Computed values

Compound & Space group & System & Theory & Remark & Result \\
\hline
a single Pt adatom on Mo(100) & - & - & DFT (PBEsol) & the same calculation in r2SCAN+rVV10 missed its lab check on metal adatoms & E$_b$ of the adatom relative to the free atom (negative = bound) -7.340 eV \\
CF3C(O)CCO adsorbed on Rh(100) & - & - & optB88-vdW//rev-vdW-DF2 & the same calculation in rev-vdW-DF2 missed its lab check & formation energy referenced to gas-phase H$_2$O, CH$_4$, HF and H$_2$ 6.15 eV \\
4H-silicon carbide & P6$_3$mc, hexagonal & Pt interstitial defect, 4H polytype, charge +1, spin 1/2, about C1 symmetry, nucleus: Si with 3 C at 1.79 to 2.03 Å and 1 Pt at 2.14 Å, 2.95 Å from the atom with the most spin & PBEsol on HSE06 geometries & - & N↑ − N↓ in the atom's Voronoi cell 0.016 electrons \\
amorphous gallium zinc oxide with an atomic Ga:Zn ratio of 1:2 & - & Zn atom (bonded to 4 O; 3.80 Å from the defect) at an O vacancy (charge 0; the missing O was bonded to 1 Ga and 3 Zn; nearest metals Zn at 1.6 Å, Zn at 1.7 Å, Ga at 1.8 Å, Zn at 2.3 Å and Zn at 3.5 Å) & HSE06 on r2SCAN geometries & such values missed their lab check; a learned potential made the glass & nuclear quadrupole coupling constant C_Q of ⁶⁷Zn -22.4 MHz \\
amorphous indium zinc oxide with an atomic In:Zn ratio of 5:1 & - & O atom (neighbours Zn at 2.05 Å (which has 5 O), In at 2.14 Å (5 O), In at 2.17 Å (6 O), In at 2.17 Å (5 O); 3.39 Å from the defect) at an O vacancy (charge +2; the missing O was bonded to 3 In and 1 Zn; nearest metals Zn at 1.3 Å, In at 2.3 Å, In at 2.4 Å, In at 2.9 Å and Zn at 3.2 Å), convolved with a 1 eV broadening function, energies calibrated on the observed peak of ZnO & LAK with a full core hole on r2SCAN geometries & not checked against measurements; a learned potential made the glass; includes a lasting rearrangement of the glass & peak absorption cross section at the oxygen K edge (1st peak out of 3) 0.76 Mb; σ$_{abs}$ at O K-edge peak 2 of 3 0.99 Mb; O K-edge XANES peak cross-section (peak 3 of 3) 0.58 Mb \\
amorphous SiO2 with 4.1 OH per nm² & - & etch step (*O)2Si(OH)2 + HF(g) → (*O)SiF(OH)2 + *OH (HF breaking the Si-O back bond), at a site where one Si atom starts bonded to O at 1.60, O at 1.63, O at 1.64, O at 1.64 Å, 1.45 nm² cell & r2SCAN+rVV10 & one patch of a glass that a learned potential made; one site of one small amorphous model; the surface is metastable, as it has a lower form & length of the Si–F bond formed in the reaction, in the product geometry 1.60 Å; length of the O–H bond formed in the reaction, in the product geometry 0.96 Å \\
bilayer of GaSe-type Ga2SeTe (Se-Ga-Ga-Te from the bottom) on ZrSe2 sliding from AbC AccA to AbC BaaB stacking & - & sites labeled bottom to top, uppercase for anions and lowercase for cations, strained to the same lattice parameter & optB86b-vdW & not checked against measurements & unit cell length a 3.848 Å \\
cubic boron nitride & - & S-for-N substitution paired with a H interstitial defect, charge +1, spin 1/2, about Cs symmetry, nucleus: B with 4 N at 1.53 to 1.59 Å, 2.21 Å from the atom with the most spin, mean of 2 alike & r2SCAN on HSE06 geometries & this charge is never the stable one; in a test radical the isotropic part was over 25% off the all-electron value & ¹¹B Fermi contact term A$_{iso}$ 13.8 MHz; A$_{dip}$(¹¹B) (A∥ = A$_{iso}$ + 2A_dip) 1.01 MHz \\
clean RuAl(110) & - & ordered monolayer of the amine C12H27N (R-NH2 → RNH2*, R = dodecyl), packing density 3.19 molecules/nm², 2 per supercell & BEEF-vdW on rev-vdW-DF2 geometries & not checked against measurements; r2SCAN+rVV10's magnetism here may be an artefact & energy change per molecule on reaction of the gas with the uncoated surface (negative if energy is released) -1.47 eV; work function of the surface without the monolayer 4.91 eV \\
the aqueous cleavage of the In-As bond of In(OH)2(H2O)-AsH2 (a cluster model of InAs) by acid hydrolysis with H3O⁺ & - & 1 further explicit water, etchant at 1 mol/L, hydrolysis & LC-ωPBE-D3(BJ)/SMD//B3LYP-D4 & this method missed its lab check; in ωB97M-V/SMD it lies below a neighboring minimum, so is no barrier from that side; includes the metal's uptake of water; the metal may hold too few waters; with so few waters the separated reactants lie too high, so the etchant seems too reactive & free energy of the second transition state (In–As bond breaking) relative to the isolated reactants at 25 °C 2.4 kJ mol⁻¹ \\
gas-phase dissociation Co(CO)2(NO)(PMe3) → Co(CO)2(PMe3) + NO & - & - & r2SCAN-D4//ωB97X-D3(BJ) & not checked against measurements & D_0 2.93 eV \\
baddeleyite (zirconia) & - & Ga-for-Zr substitution paired with a N-for-O substitution, charge -1, spin 1/2, on the O site with 3 Zr at a mean 2.09 Å, about C1 symmetry, nucleus: Ga with 5 O at 1.93 to 2.16 Å and 1 N at 1.98 Å, part of the defect, 1.98 Å from the atom with the most spin & DD-PBE0 on HSE06 geometries & this charge is never the stable one & nuclear quadrupole coupling constant (NQCC) of gallium-69 -17.8 MHz; N↑ − N↓ in the atom's Voronoi cell -0.005 electrons \\
tantalum nitride (TaN) & P$\bar{6}$2m, hexagonal & F$_\text{i}$ migration, via F–N kick-out, lowest-diffusivity direction, almost isotropic & r2SCAN + harmonic transition-state theory & not checked against measurements; a lower path may have been missed & log10 diffusivity (m²/s, T = 100 °C) -67.0; log10 diffusivity (m²/s, T = 400 °C) -39.7; log10 diffusivity (m²/s, T = 800 °C) -27.0; effective activation energy of diffusivity, −k$_B$ d(ln D)/d(1/T), at 400 °C 4.53 eV; common logarithm of the diffusion frequency factor D₀ in m²/s at 400 °C -5.8 \\
GaAlAs$_2$ (space group P-4m2) with 12.5% of the Ga atoms replaced by C (1.4×10²¹ cm⁻³) & - & ordered alloy supercell, periodic charge-neutral doping, pristine r2SCAN lattice constants, SOC not included & HSE06 on r2SCAN geometries & not checked against measurements; its carriers are neither clearly free nor bound & Γ-valley offset from the conduction band edge in the undoped material 0.049 eV; energy of the electron valley a fraction 0.94 from Γ toward M, referenced to the CBM, undoped host 0.254 eV \\
initially bare Au(100), after adsorbing 8.9 H per nm² & - & 1.34 nm² cell & rev-vdW-DF2//r2SCAN+rVV10 & r2SCAN+rVV10 missed its lab check on level shifts & surface work function 5.28 eV; Δφ vs. the unmodified surface -0.02 eV \\
trinickel aluminide (Ni$_3$Al) & Pm$\bar{3}$m, cubic & Br bound to the Al vacancy, Br adjacent to 12 Ni & r2SCAN meta-GGA & not checked against measurements; run without spin, though r2SCAN would give the crystal moments; the small cell strains the interstitial, raising its energy & interstitial Br–vacancy binding energy without zero-point correction (positive = attractive) 5.33 eV; E$_b$ of interstitial Br to the vacancy (with ZPE, E$_b$ > 0 for attraction) 5.36 eV \\